CaF2 (Fm-3m), fluorite-type structure, in shear on (001) along [100], other stresses relaxed by r2SCAN (remark: past the first instability in r2SCAN) -> bond distance r_Ca–F (bond with the largest elongation, shear strain 21%) 2.506 Å